Calculated properties

| Compound | System | Functional | Length of the new P-Ge bond in the product [Å] |
|---|---|---|---|
| Ge(100)-(2×1), with one H on each dimer atom | reaction Ge-H* + PH2(tBu) → Ge-PH(tBu)* + H2 (PH2(tBu) = (tert-butyl)phosphine), 1.28 nm² cell | r²SCAN+rVV10 | 2.33 |